Formula	Space group	Case	Theory	Remark	Result
CuCd2GaSe4	Pmn21, orthorhombic	-	DFT (PBEsol)	doubtful	extinction coefficient at 589 nm 0.743
Ba3In2O6	I4/mmm, tetragonal	under biaxial strain of -2.4% in the (001) plane	HSE06 hybrid DFT	-	extinction coefficient at 589 nm 0.000; refractive index n (λ = 193 nm) 2.280; extinction coefficient at 193 nm 0.353
In2MoWN6	R3, rhombohedral	-	DFT (PBEsol)	doubtful: two programs disagree under PBEsol	extinction coefficient at 589 nm 1.115
CuF3	C2/m, monoclinic	under +1.5% shear between [010] and [001]	HSE06+D3(BJ)	-	extinction coefficient at 589 nm 0.000
CuPtCo2O4	P2/m	-	r2SCAN meta-GGA	doubtful: two programs disagree under PBEsol	extinction coefficient at 589 nm 2.001; extinction coefficient at 193 nm 1.541
MgSc2HfN4	P2/m	-	DFT (PBEsol)	doubtful: two programs disagree under PBEsol	extinction coefficient at 589 nm 1.002
Ag4C4N4Te3S	Pm, monoclinic	under biaxial strain of +3% in the (001) plane	GW (G₀W₀@HSE06)	doubtful	extinction coefficient at 589 nm 0.000
WCoCu	I4mm	on the lattice of WRuCu	r2SCAN meta-GGA	doubtful: two programs disagree under PBEsol	extinction coefficient at 589 nm 3.731